Calculated properties

With PBEsol, we obtain for caesium hexafluoroosmate(V) (CsOsF6) (R-3m) (+1% uniaxial strain along [1-100]) a net magnetic moment μ of 0.38 μ_B/atom.